Calculated properties

Ta₂TiB₄ (Immm), W atom occupying a Ta lattice site (W_Ta), 1 in 10 / r2SCAN+SOC / DOS within ~0.4 eV of EF 0.206 states/eV per atom
TaSc₄P₅ (Immm) / DFT (r2SCAN) / volumetric mass density 4.751 g/cm3 / avg. NN distance rNN 2.600 angstrom / cell parameter a 3.706 angstrom / unit cell dimension b 5.226 angstrom / unit cell dimension c 18.61 angstrom / average distance between P and its 6 nearest neighbours 2.622 angstrom
RuLaNAs (P4/nmm), (100) surface, 8.1 Å film / hybrid DFT (HSE06) / DOS within ~0.2 eV of EF 0.237 states/eV per atom
Sn₃Si₆C (Imm2), (100) surface, 7.8 Å film / MS-B86bl / workfunction 4.34 eV
Bi₂Mg₆N (Fm3̄m), neutral Mg antisite on the Bi site (Mg_Bi), 36-atom cell, from the pure elements / DFT-PBEsol / formation energy 0.90 eV
NiRu₂Mo, (100) film, about 8 Å thick ({11-20} on the underlying hexagonal axes), with Pt for the outermost Ni / DFT-PBEsol / DOS within ~0.2 eV of EF 1.159 states/eV per atom
BiAgOSe (P4/nmm), (101) surface, 3.7 Å film / DFT-PBEsol / surface energy σ 0.50 J m⁻²
HgAg₂GeS₂Se₂ (Fmm2), (110) surface, 11.5 Å film / DFT-PBEsol / theoretical band gap Eg 0.78 eV
Ti₅NbC₆ (P2/m) / DFT-PBEsol / DOS within ~0.4 eV of EF 0.220 states/eV per atom
Al₅NiLa₃ (P31m), Ge atom occupying an Al lattice site (Ge_Al) (9-fold site), 1 in 15 / DFT (r2SCAN) / cell parameter a 7.273 angstrom / unit cell dimension c 4.489 angstrom / ⟨d⟩ from the doped site to its 9 NNs 3.071 angstrom / volumetric strain based on volume per atom -0.399 %
Pb₃InZr₅ (P6₃/mcm), Sc atom occupying a Zr lattice site (Sc_Zr) (7-fold site), 1 in 20 / DFT-PBEsol / DOS within ~0.4 eV of EF 0.710 states/eV per atom
Mo₂WS₆, sheet / DFT (r2SCAN) / EA 4.41 eV
MoNbN (P3m1) / DFT (r2SCAN) / cell parameter a 3.086 angstrom / unit cell dimension c 4.716 angstrom
RbCrI3 (P-1), neutral Cr vacancy (site 2 of 2), 30-atom cell / DFT-PBEsol / mean radial shift ⟨Δr⟩ of the defect's first neighbours (negative if inward) 0.177 angstrom / largest displacement magnitude among host-lattice atoms 0.333 angstrom
Ni₃CoFe (R3m), (112̄0) surface, 6.1 Å film / DFT (LDA) / net spin moment 1.28 μ_B/atom
Cu₆PdAg₉ (Pm), close pair / r2SCAN+SOC (remark: doubtful: it includes the strain energy of another functional's geometry) / pair interaction energy (negative = attractive) 0.141 eV
Ca2IrPt3Al4 (C222), Ga substituting for Al (site 1 of 3), 1 in 12 / hybrid DFT (HSE06) / substitutional energy 0.38 eV
AlTi₃Zr₂ (P6̄2c), neutral Al antisite on the Zr site (Al_Zr), 36-atom cell / DFT-PBEsol / DOS within ~0.4 eV of EF 1.207 states/eV per atom
RuPd3Si4 (Pm) / vdW-DF-cx / enthalpy of formation -0.57 eV/atom
PbCa₃H₂ (Cmcm), (110) surface, 6.9 Å film / HSEsol / theoretical band gap Eg 0.00 eV
AlZn₂PdPt₂Ti₃ (Amm2) / DFT (r2SCAN) / cell parameter a 2.823 angstrom / unit cell dimension b 12.89 angstrom / unit cell dimension c 7.419 angstrom / volumetric mass density 9.813 g/cm3 / avg. NN distance rNN 2.639 angstrom / shortest interatomic contact 2.552 angstrom
MoTa₅ (C2/m), (100) surface, 9.8 Å film / DFT (r2SCAN) / workfunction 3.78 eV
Cd₄MgS₅ (I4̄m2), (100) surface, 6.2 Å film / mBEEF / ionization energy 6.28 eV
CuAs₂Se (P3m1) / r2SCAN+D3(BJ) / DOS within ~0.2 eV of EF 0.391 states/eV per atom / mean carrier speed at the Fermi energy 5.618 10⁵ m/s